DFT results

r2SCAN run on AlAs/Ga2PAs (cation first, ε = +0.5% in Ga2PAs) (remark: positive if it keeps its carrier in the second material) finished: valence band discontinuity = 0.234 eV, conduction band discontinuity = -0.0964 eV